When tetragonal BaLa$_4$Y$_3$Sb$_3$Te$_5$ (space group P4/mmm) is calculated with r2SCAN+rVV10, the magnetic moment per atom is 0.00 μ_B/atom.
We ran r2SCAN on orthorhombic Cu$_4$Al$_3$Te$_7$ (space group Imm2) and found that its crystal density is 5.39 g/cc, its energy above the lowest-energy combination of other phases is 5 meV atom⁻¹, its cohesive energy per atom is 3.39 eV/atom and its N(E$_F$) is 0.29 per eV per atom.
We ran derived from HSE06, and from the study of doping limits (r2SCAN, against HSE06's band edges) on tetragonal LiZn$_8$Al$_{21}$Te$_{40}$ (space group P-4) and found that its doping-limit window width is 0.49 eV.
We ran HSE06 on monoclinic PbGe$_7$O$_{16}$ (space group P2) and found that its theoretical E$_g$ is 4.24 eV.